DFT results

With HSEsol, we obtain for Li3LuO3 (space group C2/c, #15) a theoretical min. direct gap of 6.49 eV, a calculated density of 5.89 g/cm^3 and a formation energy with respect to competing phases of 27 meV/atom. With HSE06, we obtain for Ba3Bi2TeO9 (space group P-3m1, #164) a theoretical min. direct gap of 3.33 eV, a calculated density of 7.35 g/cm^3 and a formation energy with respect to competing phases of 31 meV/atom. With HSE06, we obtain for Rb2LiLuSb2 (space group P-4m2, #115) a theoretical min. direct gap of 2.31 eV. With HSE06, we obtain for KAgO (space group I4/mmm, #139) a theoretical min. direct gap of 2.89 eV, a calculated density of 3.99 g/cm^3 and a formation energy with respect to competing phases of -83 meV/atom. Experimentally, KAgO (tetragonal, I-4) has a density of 4.04 g/cm³ (X-ray density). Calculations on NaCrO2(SO4) (space group C2/m, #12) with r²SCAN+U yield a theoretical min. direct gap of 1.89 eV. With r²SCANh, we obtain for Y2O2Se (space group P-3m1) a theoretical min. direct gap of 3.46 eV and a calculated density of 5.56 g/cm^3. With HSE06, we obtain for Co2PoI5 (space group P1) a theoretical min. direct gap of 1.39 eV. With GGA-PBE, we obtain for ordered Sn0.5Si0.5O2 (space group I41/amd, #141) a theoretical min. direct gap of 1.96 eV. With r²SCAN+rVV10, we obtain for RhSbTe (space group P213, #198) a theoretical min. direct gap of 0.78 eV. Calculations on chromous fluoride (space group P21/c, #14) with r²SCANh yield a theoretical min. direct gap of 3.20 eV and a calculated density of 3.84 g/cm^3. Experiment gives it a density of 3.79 g/cm³ (298 K). Calculations on disodium trisulfide (space group Cmc21, #36) with HSE06 yield a theoretical min. direct gap of 2.30 eV. With HSE06, we obtain for Ca2NiFeO4 (space group I4/mmm, #139) a theoretical min. direct gap of 1.19 eV. Calculations on ordered Rb0.5Na0.5SiH3 (space group R-3, #148) with HSE06 yield a theoretical min. direct gap of 3.62 eV. With HSE06, we obtain for Cs3SbS2F4 (space group Pc, #7) a theoretical min. direct gap of 2.58 eV. With r²SCANh, we obtain for cadmium perrhenate (space group P-3m1, #164) a theoretical min. direct gap of 5.71 eV, a theoretical band gap with SOC of 5.62 eV, a calculated density of 5.08 g/cm^3 and a formation energy with respect to competing phases of -152 meV/atom. When CdRe2O8 (phase not stated) is measured, the density is 5.99 g/cm³. Calculations on BeB7 (space group C2/m, #12) with r²SCAN+rVV10 yield a theoretical min. direct gap of 1.41 eV.